Simulation summary

Task: estimate the r2SCAN+rVV10//rev-vdW-DF2 result for Zn(iPr-amd)(C2H5) adsorbed on Cu(111) (iPr-amd: N,N'-diisopropylacetamidinate) (remark: the same calculation in rev-vdW-DF2 missed its lab check on binding energies; some starts fell apart, so it may be short-lived).
Answer: harmonic Gibbs free energy of adsorption at 10 Pa and 200 °C -0.45 eV, harmonic Gibbs free energy of adsorption at 10 Pa and 300 °C -0.12 eV and harmonic Gibbs free energy of adsorption at 10 Pa and 400 °C 0.20 eV

Task: estimate the r2SCAN+rVV10//rev-vdW-DF2 result for Al(CH3)2F adsorbed on Al/Rh-terminated RhAl(110) (remark: the same calculation in rev-vdW-DF2 missed its lab check on binding energies).
Answer: harmonic Gibbs free energy of adsorption at 10 Pa and 200 °C -0.59 eV, harmonic Gibbs free energy of adsorption at 10 Pa and 300 °C -0.30 eV and harmonic Gibbs free energy of adsorption at 10 Pa and 400 °C -0.02 eV

Q: What does r2SCAN+rVV10//rev-vdW-DF2 give for the SiH$_2$I$_2$–NiSi(010) adsorption system (nickel/silicon surface termination, Miller indices in the b < a < c setting) (remark: the same calculation in rev-vdW-DF2 missed its lab check on binding energies; some starts fell apart, so it may be short-lived)?
A: The harmonic Gibbs free energy of adsorption at 10 Pa and 200 °C is -0.18 eV, the harmonic Gibbs free energy of adsorption at 10 Pa and 300 °C is 0.09 eV and the harmonic Gibbs free energy of adsorption at 10 Pa and 400 °C is 0.35 eV.

Task: estimate the optB88-vdW//rev-vdW-DF2 result for atomic Cl adsorbed on Al-terminated θ-CuAl2(001) (remark: the same calculation in rev-vdW-DF2 missed its lab check on binding energies).
Answer: harmonic Gibbs free energy of adsorption at 10 Pa and 200 °C -2.99 eV, harmonic Gibbs free energy of adsorption at 10 Pa and 300 °C -2.79 eV and harmonic Gibbs free energy of adsorption at 10 Pa and 400 °C -2.60 eV

Q: What does optB88-vdW//rev-vdW-DF2 give for SiH2F2 adsorbed on Si-terminated ZrSi2(021) (axes c < a < b) (remark: the same calculation in rev-vdW-DF2 missed its lab check on binding energies)?
A: The harmonic Gibbs free energy of adsorption at 10 Pa and 200 °C is 0.81 eV, the harmonic Gibbs free energy of adsorption at 10 Pa and 300 °C is 1.04 eV and the harmonic Gibbs free energy of adsorption at 10 Pa and 400 °C is 1.26 eV.

Q: What does optB88-vdW//rev-vdW-DF2 give for MoOBr$_4$ on Mo(110) (remark: the same calculation in rev-vdW-DF2 missed its lab check on binding energies; some starts fell apart, so it may be short-lived)?
A: The harmonic Gibbs free energy of adsorption at 10 Pa and 200 °C is -5.06 eV, the harmonic Gibbs free energy of adsorption at 10 Pa and 300 °C is -4.78 eV and the harmonic Gibbs free energy of adsorption at 10 Pa and 400 °C is -4.50 eV.

Q: What does r2SCAN+rVV10//rev-vdW-DF2 give for atomic Cl adsorbed on Si/Ti-terminated C54-TiSi2(131) (axes a < b < c) (remark: the same calculation in rev-vdW-DF2 missed its lab check on binding energies)?
A: The harmonic Gibbs free energy of adsorption at 10 Pa and 200 °C is -3.38 eV, the harmonic Gibbs free energy of adsorption at 10 Pa and 300 °C is -3.19 eV and the harmonic Gibbs free energy of adsorption at 10 Pa and 400 °C is -2.99 eV.

Q: What does optB88-vdW//rev-vdW-DF2 give for CH$_2$CO* on the Si-terminated RhSi(011) surface (MnP structure type, axes b < a < c) (remark: the same calculation in rev-vdW-DF2 missed its lab check on binding energies)?
A: The harmonic Gibbs free energy of adsorption at 10 Pa and 200 °C is -0.22 eV, the harmonic Gibbs free energy of adsorption at 10 Pa and 300 °C is 0.06 eV and the harmonic Gibbs free energy of adsorption at 10 Pa and 400 °C is 0.34 eV.

Q: What does rev-vdW-DF2 give for SiI$_3$CH$_3$ on Si-terminated hexagonal MoSi$_2$(10$\bar{1}$1) (remark: this method missed its lab check on binding energies)?
A: The harmonic Gibbs free energy of adsorption at 10 Pa and 200 °C is 0.65 eV, the harmonic Gibbs free energy of adsorption at 10 Pa and 300 °C is 0.92 eV and the harmonic Gibbs free energy of adsorption at 10 Pa and 400 °C is 1.18 eV.

Task: estimate the rev-vdW-DF2 result for WOI$_3$ on W(110) (remark: this method missed its lab check on binding energies; some starts fell apart, so it may be short-lived).
Answer: harmonic Gibbs free energy of adsorption at 10 Pa and 200 °C -4.66 eV, harmonic Gibbs free energy of adsorption at 10 Pa and 300 °C -4.35 eV and harmonic Gibbs free energy of adsorption at 10 Pa and 400 °C -4.03 eV

Q: What does optB88-vdW//rev-vdW-DF2 give for NbBr$_5$ adsorbate on NbSi$_2$(10$\bar{1}$2), Si-terminated (remark: the same calculation in rev-vdW-DF2 missed its lab check on binding energies; some starts fell apart, so it may be short-lived)?
A: The harmonic Gibbs free energy of adsorption at 10 Pa and 200 °C is -1.29 eV, the harmonic Gibbs free energy of adsorption at 10 Pa and 300 °C is -1.01 eV and the harmonic Gibbs free energy of adsorption at 10 Pa and 400 °C is -0.72 eV.

Task: estimate the RPBE//rev-vdW-DF2 result for AlH(CH$_3$)Br adsorbate on Al$_3$Ta(110), Al-terminated (remark: the same calculation in rev-vdW-DF2 missed its lab check on binding energies).
Answer: harmonic Gibbs free energy of adsorption at 10 Pa and 200 °C 0.00 eV, harmonic Gibbs free energy of adsorption at 10 Pa and 300 °C 0.27 eV and harmonic Gibbs free energy of adsorption at 10 Pa and 400 °C 0.55 eV

Task: estimate the r2SCAN+rVV10//rev-vdW-DF2 result for Si2H6 adsorbed on Co/Si-terminated CoSi(100) (remark: the same calculation in rev-vdW-DF2 missed its lab check on binding energies; some starts fell apart, so it may be short-lived; the slab's lower magnetic state isn't used).
Answer: harmonic Gibbs free energy of adsorption at 10 Pa and 200 °C -1.41 eV, harmonic Gibbs free energy of adsorption at 10 Pa and 300 °C -1.15 eV and harmonic Gibbs free energy of adsorption at 10 Pa and 400 °C -0.89 eV

Q: What does rev-vdW-DF2 give for HN(CH3)2 adsorbed on N-terminated ε-TaN(10-11) (remark: this method missed its lab check on binding energies)?
A: The harmonic Gibbs free energy of adsorption at 10 Pa and 200 °C is -0.62 eV, the harmonic Gibbs free energy of adsorption at 10 Pa and 300 °C is -0.37 eV and the harmonic Gibbs free energy of adsorption at 10 Pa and 400 °C is -0.12 eV.

Task: estimate the r2SCAN+rVV10//rev-vdW-DF2 result for Ru(acac)2(CO)2 adsorbed on Al-terminated RuAl(100) (acac: acetylacetonate) (remark: the same calculation in rev-vdW-DF2 missed its lab check on binding energies).
Answer: harmonic Gibbs free energy of adsorption at 10 Pa and 200 °C -2.16 eV, harmonic Gibbs free energy of adsorption at 10 Pa and 300 °C -1.78 eV and harmonic Gibbs free energy of adsorption at 10 Pa and 400 °C -1.41 eV

Q: What does rev-vdW-DF2 give for AlHF2 adsorbed on Al/Ir-terminated IrAl(110) (remark: this method missed its lab check on binding energies; a bond is so stretched that an adsorbate may be little more than its pieces)?
A: The harmonic Gibbs free energy of adsorption at 10 Pa and 200 °C is -1.73 eV, the harmonic Gibbs free energy of adsorption at 10 Pa and 300 °C is -1.48 eV and the harmonic Gibbs free energy of adsorption at 10 Pa and 400 °C is -1.22 eV.

Q: What does r2SCAN+rVV10//rev-vdW-DF2 give for HCN on Rh(111) (remark: the same calculation in rev-vdW-DF2 missed its lab check on binding energies; the slab's lower magnetic state isn't used)?
A: The harmonic Gibbs free energy of adsorption at 10 Pa and 200 °C is -0.57 eV, the harmonic Gibbs free energy of adsorption at 10 Pa and 300 °C is -0.32 eV and the harmonic Gibbs free energy of adsorption at 10 Pa and 400 °C is -0.07 eV.

Q: What does r2SCAN+rVV10//rev-vdW-DF2 give for SiHI$_3$ adsorbate on CoSi$_2$(111), Si-terminated (remark: the same calculation in rev-vdW-DF2 missed its lab check on binding energies)?
A: The harmonic Gibbs free energy of adsorption at 10 Pa and 200 °C is 0.69 eV, the harmonic Gibbs free energy of adsorption at 10 Pa and 300 °C is 0.96 eV and the harmonic Gibbs free energy of adsorption at 10 Pa and 400 °C is 1.22 eV.

Task: estimate the r2SCAN+rVV10//rev-vdW-DF2 result for CH$_3$CHCH$_2$ on Ir(211) (remark: the same calculation in rev-vdW-DF2 missed its lab check on binding energies).
Answer: harmonic Gibbs free energy of adsorption at 10 Pa and 200 °C -0.99 eV, harmonic Gibbs free energy of adsorption at 10 Pa and 300 °C -0.72 eV and harmonic Gibbs free energy of adsorption at 10 Pa and 400 °C -0.46 eV

Q: What does rev-vdW-DF2 give for Ru(C2H5)Cp(CO)2 adsorbed on Ru(10-15) (remark: this method missed its lab check on binding energies)?
A: The harmonic Gibbs free energy of adsorption at 10 Pa and 200 °C is -2.05 eV, the harmonic Gibbs free energy of adsorption at 10 Pa and 300 °C is -1.74 eV and the harmonic Gibbs free energy of adsorption at 10 Pa and 400 °C is -1.42 eV.

Task: estimate the rev-vdW-DF2 result for CF$_2$O on Co(0001) (remark: this method missed its lab check on binding energies).
Answer: harmonic Gibbs free energy of adsorption at 10 Pa and 200 °C 0.73 eV, harmonic Gibbs free energy of adsorption at 10 Pa and 300 °C 0.99 eV and harmonic Gibbs free energy of adsorption at 10 Pa and 400 °C 1.24 eV

Task: estimate the optB88-vdW//rev-vdW-DF2 result for the SiH$_3$N(C(CH$_3$)(NCH$_3$))(CH$_3$) adsorbate on Si-terminated NiSi$_2$(111) (remark: the same calculation in rev-vdW-DF2 missed its lab check on binding energies).
Answer: harmonic Gibbs free energy of adsorption at 10 Pa and 200 °C 0.32 eV, harmonic Gibbs free energy of adsorption at 10 Pa and 300 °C 0.62 eV and harmonic Gibbs free energy of adsorption at 10 Pa and 400 °C 0.92 eV

Q: What does r2SCAN+rVV10//rev-vdW-DF2 give for Pt(CH3)3Cp adsorbed on Si-terminated PtSi(011) (axes b < a < c) (remark: the same calculation in rev-vdW-DF2 missed its lab check on binding energies)?
A: The harmonic Gibbs free energy of adsorption at 10 Pa and 200 °C is 0.33 eV, the harmonic Gibbs free energy of adsorption at 10 Pa and 300 °C is 0.61 eV and the harmonic Gibbs free energy of adsorption at 10 Pa and 400 °C is 0.89 eV.

Q: What does RPBE//rev-vdW-DF2 give for MoOI adsorbed on Si-terminated Mo3Si(110) (remark: the same calculation in rev-vdW-DF2 missed its lab check on binding energies)?
A: The harmonic Gibbs free energy of adsorption at 10 Pa and 200 °C is -2.49 eV, the harmonic Gibbs free energy of adsorption at 10 Pa and 300 °C is -2.19 eV and the harmonic Gibbs free energy of adsorption at 10 Pa and 400 °C is -1.90 eV.

Task: estimate the optB88-vdW//rev-vdW-DF2 result for Al(N(CH$_3$)$_2$)F$_2$ on the Al/Co-terminated CoAl(110) surface (remark: the same calculation in rev-vdW-DF2 missed its lab check on binding energies).
Answer: harmonic Gibbs free energy of adsorption at 10 Pa and 200 °C -0.89 eV, harmonic Gibbs free energy of adsorption at 10 Pa and 300 °C -0.60 eV and harmonic Gibbs free energy of adsorption at 10 Pa and 400 °C -0.32 eV

Task: estimate the r2SCAN+rVV10//rev-vdW-DF2 result for TaCl$_3$ adsorbate on TaSi$_2$(10$\bar{1}$2), Si-terminated (remark: the same calculation in rev-vdW-DF2 missed its lab check on binding energies; the surface itself rearranges).
Answer: harmonic Gibbs free energy of adsorption at 10 Pa and 200 °C -3.07 eV, harmonic Gibbs free energy of adsorption at 10 Pa and 300 °C -2.79 eV and harmonic Gibbs free energy of adsorption at 10 Pa and 400 °C -2.51 eV

Task: estimate the optB88-vdW//rev-vdW-DF2 result for cyclo[C(CH$_2$CH$_3$)CH$_2$CH$_2$CH$_2$CH]* on Al/Ni-terminated NiAl(110) (remark: the same calculation in rev-vdW-DF2 missed its lab check on binding energies).
Answer: harmonic Gibbs free energy of adsorption at 10 Pa and 200 °C 0.44 eV, harmonic Gibbs free energy of adsorption at 10 Pa and 300 °C 0.69 eV and harmonic Gibbs free energy of adsorption at 10 Pa and 400 °C 0.94 eV

Task: estimate the optB88-vdW//rev-vdW-DF2 result for O2 adsorbed on Al/Sc-terminated Al3Sc(111) (remark: the same calculation in rev-vdW-DF2 missed its lab check on binding energies; some starts fell apart, so it may be short-lived).
Answer: harmonic Gibbs free energy of adsorption at 10 Pa and 200 °C -2.67 eV, harmonic Gibbs free energy of adsorption at 10 Pa and 300 °C -2.42 eV and harmonic Gibbs free energy of adsorption at 10 Pa and 400 °C -2.19 eV

Q: What does rev-vdW-DF2 give for surface-bound SiBr$_2$Cl$_2$ on (210)-oriented TiSi (silicon termination, axial lengths b < c < a) (remark: this method missed its lab check on binding energies)?
A: The harmonic Gibbs free energy of adsorption at 10 Pa and 200 °C is 0.58 eV, the harmonic Gibbs free energy of adsorption at 10 Pa and 300 °C is 0.83 eV and the harmonic Gibbs free energy of adsorption at 10 Pa and 400 °C is 1.09 eV.

Task: estimate the optB88-vdW//rev-vdW-DF2 result for TiN(100) slab, N/Ti-terminated, with adsorbed atomic Br (remark: the same calculation in rev-vdW-DF2 missed its lab check on binding energies).
Answer: harmonic Gibbs free energy of adsorption at 10 Pa and 200 °C -2.58 eV, harmonic Gibbs free energy of adsorption at 10 Pa and 300 °C -2.39 eV and harmonic Gibbs free energy of adsorption at 10 Pa and 400 °C -2.19 eV

Q: What does optB88-vdW//rev-vdW-DF2 give for SiH$_3$Cl/IrSi(011), Si-terminated, axes b < a < c (remark: the same calculation in rev-vdW-DF2 missed its lab check on binding energies; some starts fell apart, so it may be short-lived)?
A: The harmonic Gibbs free energy of adsorption at 10 Pa and 200 °C is 0.65 eV, the harmonic Gibbs free energy of adsorption at 10 Pa and 300 °C is 0.86 eV and the harmonic Gibbs free energy of adsorption at 10 Pa and 400 °C is 1.07 eV.

Task: estimate the r2SCAN+rVV10//rev-vdW-DF2 result for CH3 adsorbed on Sc/Si-terminated ScSi(010) (axes c < a < b) (remark: the same calculation in rev-vdW-DF2 missed its lab check on binding energies; the program warned about an electronic state).
Answer: harmonic Gibbs free energy of adsorption at 10 Pa and 200 °C -1.06 eV, harmonic Gibbs free energy of adsorption at 10 Pa and 300 °C -0.83 eV and harmonic Gibbs free energy of adsorption at 10 Pa and 400 °C -0.60 eV